Computed values

With r²SCAN, we obtain for LaCoPdSb2 (P4/nmm) a volume of 21.0 Å³/atom.
Calculations on Bi1 La2 Pd4 Sb3 (P-4m2) with r²SCAN yield a density of 9.05 g/cm³.